First-principles data

O vacancy decorated with 2 F atoms near the amorphous HfO$_2$/amorphous SiO$_2$ interface (in the amorphous HfO$_2$, 5.5 Å away from interface 1) was studied in HISS (remark: one site in one model; shallow levels aren't counted), where its lowest-formation-energy charge state across the whole amorphous HfO$_2$ band gap equals 0.00 e.

Within HSE06, O vacancy with added F near the amorphous HfO$_2$/amorphous Al$_2$O$_3$ interface (in the amorphous HfO$_2$, 0.9 Å away from interface 1) (remark: one site in one model; shallow levels aren't counted) is found to have a lowest-formation-energy charge state across the whole amorphous HfO$_2$ band gap of 1 e.